Calculated properties

When a neutral Hf-on-Zr antisite in HfZrSe4 (P-3m1) (24-atom cell, from the pure elements) is calculated with PBE+D3(BJ), the formation energy is 0.05 eV.

When an Al-for-Fe substitution (AlFe) (next to 8 Fe and 4 Ni) in Ni2CoFe2 (I4mm) (25% Al doping) is calculated with PBE, the density of states within about 0.4 eV of the Fermi level is 1.074 states/eV per atom, the spin polarisation near the Fermi level is -51.69 %, the net spin moment of the cell is 12.34 μB and the largest spin moment on one atom is 2.374 μB.

When a neutral Zn vacancy (site 1 of 3) in MgZn2O3 (Pmm2) (24-atom cell, from the pure elements) is calculated with PBEsol, the formation energy is 5.75 eV.

When Mo2WSi6 (C222) is calculated with RPBE, the calculated band gap is 0.00 eV.